Simulation summary

* Th2CoC(010) surface (space group Cmcm): RPBE (remark: on the Th side of (010), nearest to Co and Th, at a higher saddle than the lowest, with the bond at 1.19 Å) N2 dissociation TS energy (RPBE) 0.328 eV
* Ti3Co4Zn(11-20) surface (space group R-3m): RPBE (remark: on (11−20), next to Ti, at a higher saddle than the lowest, with the bond at 1.15 Å) N2 dissociation TS energy (RPBE) -0.021 eV